DFT results

Calculations on breakdown of CCHCC already adsorbed on ruthenium (0001) into CHCC* and adsorbed C with RPBE//rev-vdW-DF2 (remark: not checked against measurements) yield a reaction energy at infinite separation of the adsorbed species of -0.04 eV.

Calculations on the decomposition of surface-bound WBr2 to surface-bound WBr and bromine adatom on W(110) with optB88-vdW//rev-vdW-DF2 (remark: this method puts whole depositions too far uphill) yield a reaction energy at infinite separation of the adsorbed species of 0.03 eV.

Calculations on the reaction HBr* → Br* + H* on Mo(110) with RPBE//rev-vdW-DF2 (remark: not checked against measurements) yield a reaction energy at infinite separation of the adsorbed species of -2.48 eV.

With optB88-vdW//r²SCAN+rVV10, we obtain for the reaction [C2H3O2]* + Ru(acac)2(CO)2 → [C2H3O2]Ru(acac)2(CO)* + CO (Ru(acac)2(CO)2 = bis(acetylacetonato)dicarbonylruthenium) at a full inhibitor layer of acetic acid (bound by AcOH + OH* → C2H3O2* + H2O; 3.4 per nm²) on amorphous SiO2 with 4.1 OH per nm² (1.45 nm² cell) (remark: not checked against measurements; one patch of a glass that a learned potential made; the separated products may be too high; the slab has a lower form) a ΔE, separated reactants → separated products of 0.38 eV.

With r²SCAN+rVV10//rev-vdW-DF2, we obtain for the decomposition of surface-bound CH2CHCH to surface-bound CH2CCH and hydrogen adatom on Cu(111) (remark: not checked against measurements) a reaction energy at infinite separation of the adsorbed species of 0.32 eV.

Calculations on the reaction OH* + HCOOH → O2CH* + H2O on amorphous Al2O3 with 7.2 OH/nm² (1.11 nm² cell) with optB88-vdW//r²SCAN+rVV10 (remark: not checked against measurements; one patch of a glass that a learned potential made; the slab has a lower form) yield a reaction energy with the products still adsorbed, referenced to the separated reactants of -1.22 eV.

With RPBE//rev-vdW-DF2, we obtain for the reaction HCOO* → CO2* + H* on Co(0001) (remark: not checked against measurements) a reaction energy at infinite separation of the adsorbed species of -0.19 eV.

With rev-vdW-DF2, we obtain for the reaction Rh(cod)(Cp)* → Rh(cod)* + (Cp)* on Rh(211) (cod: 1,5-cyclooctadiene) (remark: this method puts whole depositions too far uphill) a reaction energy at infinite separation of the adsorbed species of -1.62 eV.

With RPBE//rev-vdW-DF2, we obtain for the elementary step Hf(N(CH3)2)(ads) → Hf(ads) + N(CH3)2(ads) on the mixed Hf/N-terminated HfN(100) surface (remark: this method puts whole depositions too far uphill; the program warned about an electronic state) a reaction energy at infinite separation of the adsorbed species of 0.63 eV.

Calculations on the reaction CH3CH2CHC* → CH2CH2CHC* + H* on Ir(211) with optB88-vdW//rev-vdW-DF2 (remark: not checked against measurements) yield a reaction energy at infinite separation of the adsorbed species of -0.27 eV.

Calculations on the reaction O-H* + HfCpCl3 → O-HfCl3* + CpH (HfCpCl3 = trichloro(cyclopentadienyl)hafnium) on Cu2O(100) surface bearing 5.6 bridging OH groups per nm², representing the native oxide of copper (1.43 nm² cell) with HSE06-D3(BJ)//r²SCAN+rVV10 (remark: not checked against measurements) yield a reaction energy with the products still adsorbed, referenced to the separated reactants of -1.12 eV, a ΔE, separated reactants → separated products of -0.88 eV and an energy cost of desorbing the volatile by-product of 0.23 eV.

With r²SCAN+rVV10, we obtain for the reaction aniline → NHPh* + H* (by N-H scission) on non-crystalline HfO2 with an areal fluorine density of 6.7 atoms nm⁻² (1.19 nm² cell) (remark: not checked against measurements; one patch of a glass that a learned potential made; the slab has a lower form) a reaction energy with the products still adsorbed, referenced to the separated reactants of -0.48 eV.